First-principles data

Rh8Ge (I4/mmm) by PET-MAD-S 1.6 (machine-learned potential) -> heat of formation -0.06 eV atom⁻¹
KPrCdSe₃ (Cmcm) by GGA-PBEsol -> heat of formation -1.29 eV atom⁻¹
Lu₂NBi (P4/nmm) by HSE06 hybrid DFT (remark: doubtful: it includes the strain energy of another functional's geometry) -> heat of formation -1.37 eV atom⁻¹
CaAuZn₂Ga (I4mm) by GGA-PBEsol -> heat of formation -0.43 eV atom⁻¹
Ba3SiI2 (Immm) by r2SCAN+D3(BJ) (remark: doubtful: it includes the strain energy of another functional's geometry) -> heat of formation -1.45 eV atom⁻¹
HfW₄Se₅Te₅ (P3m1) by PET-OMAD-S (machine-learned potential) (remark: doubtful: it includes the strain energy of another functional's geometry) -> heat of formation -0.22 eV atom⁻¹
C₇H₆N₄S₃ (P1̄) by rVV10 (remark: doubtful: the cell isn't fully relaxed) -> heat of formation 0.05 eV atom⁻¹
ordered Cs₂AuP₀.₅Sb₀.₅ (Amm2) by TPSS -> heat of formation -0.45 eV atom⁻¹
ordered K₀.₅Rb₂.₅AgBr₂ (C2/m) by GGA-PBEsol -> heat of formation -1.12 eV atom⁻¹
Sr₃Y₄O₉ (R3) by GGA-PBEsol -> heat of formation -3.33 eV atom⁻¹
Bi₃O₄Br (P4/mmm) by MACE-MPA-0 (machine-learned potential) -> heat of formation -1.39 eV atom⁻¹
MgAgP (P4/nmm) by RPA@r2SCAN -> heat of formation -0.35 eV atom⁻¹
CoNiAgAl₃ (I4/mmm), I4/mmm order with 100% unlike pairs by DFT-LDA (remark: doubtful: it includes the strain energy of another functional's geometry) -> heat of formation -0.48 eV atom⁻¹
Mn₂CoAl₃ (P4/mmm) by rSCAN (remark: doubtful: it includes the strain energy of another functional's geometry) -> heat of formation -0.39 eV atom⁻¹
Co₃Ni₄ (R3) by PET-OMat-S (machine-learned potential) -> heat of formation 0.00 eV atom⁻¹
Hf₃Co₂Cu₃ (P6̄2m) by SevenNet-0 (machine-learned potential) (remark: doubtful: it relaxed to a cell whose proportions differ from the given one's by over 8%) -> heat of formation -0.26 eV atom⁻¹